DFT results

Crystal; Symmetry; Functional; Density of states within about 0.2 eV of the Fermi level [states/eV per atom]; Spin polarisation near the Fermi level [%]; Largest spin moment on one atom [μB]
Be₄MnZn intermetallic; F4̄3m; PBE; 0.328; -60.63; 2.640